Computed values

SevenNet-l3i5+D3(BJ) (machine-learned potential) predicts that trigonal SSe$_{3}$SnTi (P3m1, no. 156) has a minimum optical phonon frequency ω$_{min}$ at the Γ point (imaginary modes negative) of 26.77 cm⁻¹.
DFT-LDA predicts that cubic LiNbO$_{3}$ (remark: doubtful: it includes the strain energy of another functional's geometry) has an enthalpy of formation of -2.72 eV atom⁻¹. Experimentally, LiNbO3 (hexagonal, R3c) has a formation enthalpy of -1365.2 kJ/mol (298 K).
rev-vdW-DF2 gives 1T-PtTe$_{2}$ (+1% uniaxial strain along [0001]) a minimum optical phonon frequency ω$_{min}$ at the Γ point (imaginary modes negative) of 101.7 cm⁻¹.
GGA-PBEsol gives ordered Rb0.5K0.5AsF6 (P-1, no. 2) a cell volume per atom of 15.2 Å3/atom.
rev-vdW-DF2 predicts that monoclinic HfN$_{4}$Nb$_{2}$Ti (P2/m, no. 10) (+1% uniaxial strain along [001]) has a cell volume per atom of 10.7 Å3/atom.
GGA-PBEsol gives trigonal ordered Sn$_{0.875}$Si$_{0.125}$ (P3m1, no. 156) an enthalpy of formation of 0.07 eV atom⁻¹.
DFT-LDA predicts that cubic BaO$_{6}$SrTi$_{2}$ (Fm$\bar{3}$m, no. 225) (+3% biaxial strain in the (001) plane, other dimensions held) (remark: doubtful) has a strain energy of 27.95 meV per atom.
GGA-PBEsol gives rock-salt TiN (Fm-3m) a cell parameter a of 4.206 Å, a calculated density of 5.523 g/cm3, a mean nearest-neighbour distance of 2.103 Å, a minimum first-shell distance around Ti of 2.103 Å and a longest Ti bond length in the first coordination shell of 2.103 Å. Measurements on it find a = 4.23 Å and a density of 5.4 g/cm³ (cubic (fcc)).
GGA-PBE predicts that hexagonal AsFeMn (P$\bar{6}$2m, no. 189) (+0.75% biaxial strain in the (10-10) plane) has a largest atomic spin magnetic moment of 3.085 μB, a strain energy of 1.142 meV per atom and a half-trace of the in-plane stress tensor (compression negative) of 1.823 GPa. Experimentally, unstrained AsFeMn (Cu2Sb type, P4/nmm) has an ordered moment of 3.6 μB (for Mn, M(II) site, mainly Mn).
SCAN gives monoclinic Cs$_{4}$PbSe$_{6}$Sn (Cm, no. 8) (+3% biaxial strain in the (001) plane) a theoretical min. direct gap of 1.308 eV.
PBE+D3(BJ) predicts that rhombohedral AlB$_{5}$N$_{6}$ (R32, no. 155) has an electron band mass of 1.03 m_e.
GGA-PBEsol gives Y3Sc2InN6 (Cm) a cell volume per atom of 13.0 Å3/atom.
PBE+D3(BJ) gives Bi2S (P-3m1) a bulk modulus K of 49 GPa.
GGA-PBEsol gives monoclinic In$_{6}$Se$_{7}$ (P2$_{1}$/m, no. 11) (-1% uniaxial strain along [100]) a strain energy of 0.422 meV per atom and a uniaxial stress (tension positive) of -0.537 GPa.
LDA (VWN) predicts that tetragonal LaO$_{4}$Ta (P4/mmm, no. 123) (on the lattice of LuTaO4) has a theoretical min. direct gap of 1.438 eV.
rev-vdW-DF2 gives ZrTa2Nb3N6 (C2/m) (at 12 GPa) a mean density of states in a window of roughly ±0.4 eV centred on E$_{F}$ of 0.414 states/eV per atom.